First-principles data

Within DFT-PBEsol, an Y8Al(110) slab (I4/mmm, No. 139) (7.4 Å thick) is found to have a work function of 3.08 eV.

Within DFT (LDA), a NiCuSb2(10-10) slab (P-3m1, No. 164) (14.0 Å thick) is found to have a work function of 4.66 eV.

Within r²SCAN+SOC, a Sc2SbTe(110) slab (P4/mmm, No. 123) (14.5 Å thick) is found to have a work function of 3.54 eV.

The (11-20) surface of RhPd (P3m1) (5.4 Å film) was studied in rev-vdW-DF2, where its work function equals 5.19 eV.

a Nb5Mn4Ru(110) slab (P4/mmm, No. 123) (6.5 Å thick) was studied in DFT-r2SCAN (remark: doubtful), where its work function equals 4.33 eV.

A (100) film of Y4Ru3Ni (about 7 Å thick ({110} on the underlying cubic axes), with Co for the outermost Ni) was studied in DFT-PBEsol, where its work function equals 3.85 eV.

Within optPBE-vdW, a NpCuPO(100) slab (P4/nmm, No. 129) (5.6 Å thick) is found to have a work function of 4.09 eV.

an AgCuZn2(11-20) slab (R-3m, No. 166) (5.5 Å thick) was studied in DFT-PBEsol, where its work function equals 4.35 eV.

a W8Ru(100) slab (I4/mmm, No. 139) (9.4 Å thick) was studied in r²SCAN+SOC, where its work function equals 4.17 eV.

a La2NTe(001) slab (P4/nmm, No. 129) (9.3 Å thick) was studied in DFT-r2SCAN, where its work function equals 1.57 eV.

a Nb4GaC2P(11-20) slab (P-6m2, No. 187) (6.4 Å thick) was studied in DFT-HSE06, where its work function equals 3.67 eV.

Within DFT-PBEsol, a BaCaZn2Ge2(11-20) slab (P-3m1, No. 164) (6.5 Å thick) is found to have a work function of 3.69 eV.

The (100) surface of D022 VPt3 (I4/mmm) (7.7 Å film) was studied in DFT-r2SCAN (remark: doubtful), where its work function equals 5.07 eV.

Within r²SCAN+D3(BJ), a sheet of TaMoS3Se (Cm) (3 layers) (remark: doubtful) is found to have a work function of 5.94 eV.

a Pd2Au3Sn2(100) slab (C2/m, No. 12) (9.2 Å thick) was studied in vdW-DF3-opt2, where its work function equals 4.85 eV.

a Pt4PdAu(110) slab (P4/mmm, No. 123) (7.9 Å thick) was studied in DFT-PBEsol, where its work function equals 5.63 eV.